HSE06 predicts that K2AgAs in Cmcm has a modulus of elasticity of 28.3 GPa, a modulus of elasticity in shear of 11 GPa, a B of 21 GPa and a universal elastic anisotropy index A^U of 1.48. r2SCAN gives MnAl2 in I4/mmm a modulus of elasticity of 147 GPa. r²SCAN+rVV10 predicts that Th3B2N3 in Cmmm has a modulus of elasticity of 272 GPa. HSE06 predicts that Ga8As7P in F-43m, No. 216 has a modulus of elasticity of 119.3 GPa, a modulus of elasticity in shear of 48 GPa and a B of 74 GPa. HSE06 gives Zn5Se4S in I-4, No. 82 a modulus of elasticity of 78.4 GPa, a modulus of elasticity in shear of 30 GPa and a B of 65 GPa. HSE06 predicts that CdSiAsP in I2_12_12_1, No. 24 has a modulus of elasticity of 100.3 GPa, a modulus of elasticity in shear of 39 GPa and a B of 75 GPa. r2SCAN gives Ni3Cu13 in Amm2 a modulus of elasticity of 160 GPa. HSE06 gives BiInS2 in R-3m a modulus of elasticity of 55.8 GPa, a modulus of elasticity in shear of 22 GPa and a B of 41 GPa.